Simulation summary

| Formula | Space group | Case | Method | Remark | Result |
|---|---|---|---|---|---|
| CaLaSe2 | P4/mmm, no. 123 | - | HSEsol | - | density of states N(E) averaged over approximately EF ± 0.4 eV 0.282 states/eV per atom |
| Ag2ZnSnS3Te | P1, no. 1 | arsenic dopant on a tellurium site, substituted fraction x = 1/4 | DFT-PBEsol | doubtful: the moment doesn't fit the electron count, so bands are partly filled on this k-mesh | net spin magnetic moment per cell 0.656 Bohr magnetons; largest atomic spin magnetic moment 0.138 Bohr magnetons |
| ScGaAl | - | (001) film, about 8 Å thick (on the ordered crystal's own axes) | DFT-PBEsol | - | computed electronic band gap 0.0 eV |
| Y2AgSn | P4/mmm, no. 123 | platinum dopant on a silver site, with 25% platinum | DFT-PBEsol | - | density of states N(E) averaged over approximately EF ± 0.4 eV 0.724 states/eV per atom |